Task: estimate the r²SCAN result for Li₂SrCr₂Se₅ (P3m1) (remark: the magnetic order is undecided).
Answer: site magnetic moment (max.) 3.05 μ_B, magnetization 0.32 T and magnetic energy difference ΔE = E_other − E_FM (lowest-energy other order) 0.0 meV per magnetic atom

Task: estimate the r²SCAN result for Ca₂HfMnC₂N₂ (P6₃/mmc).
Answer: ρ_calc 5.99 g/cm3, energy relative to competing phases 61 meV atom⁻¹, atomization energy per atom 5.77 eV per atom and DOS at E_F 0.10 per eV per atom

Q: What does r2SCAN+U give for FeCrO₃ (R3̄)?
A: The ρ_calc is 4.85 g/cm3 and the energy relative to competing phases is 86 meV atom⁻¹.
In experiments on FeCrO3 (R-3c), the density is 5 g/cm³.

Q: What does r²SCAN give for the (0001) surface of Ti4CrMnInAl (R3m)?
A: The specific surface energy is 2.03 J/m².